compound & symmetry & system & theory & remark & result & lab value \\
\hline
Ti₂TaVO₈ & Pmm2, No. 25 & - & PBE & - & magnetic moment 0.13 μB per atom & - \\
ordered Mg₀.₅Zn₀.₅O & R3̄m, No. 166 & neutral magnesium-on-zinc antisite, 32-atom supercell, elemental reference states & r2SCAN+D3(BJ) & doubtful: it includes the strain energy of another functional's geometry & defect formation enthalpy ΔHf -3.01 eV & - \\
Au3Cu & Pm-3m & Zn substituting for Cu, 1 in 8 & PBEsol & - & substitutional energy -0.45 eV & - \\
NbW₂Si₆ & Fmmm, No. 69 & (001) surface plane, 20.5 Å thin film & PBEsol & - & surface energy 2.54 J/m2 & - \\
bronze-phase TiO₂ & - & - & PBEsol & - & computed Eg (direct) 2.958 eV & TiO2 (anatase, I41/amd): smallest direct gap 3.5 eV \\
ordered Sn₀.₂₅Si₀.₇₅ & Cmcm, No. 63 & neutral fluorine interstitial, 32-atom supercell, Si-rich conditions & r2SCAN & - & defect formation enthalpy ΔHf -1.96 eV & - \\
PdPtSi₂ & Pmn2₁, No. 31 & - & PBE & - & lattice parameter along the a axis 3.580 Å; unit-cell parameter b 5.620 Å; c-axis lattice parameter 6.049 Å; density ρ 9.761 g/cc; mean NN distance 2.443 Å; minimum nearest-neighbour distance 2.433 Å & - \\
Ni₂InSb & Pmn2₁, No. 31 & - & AM05 & - & average DOS within approximately ±0.2 eV of the Fermi level 0.384 states/eV per atom & - \\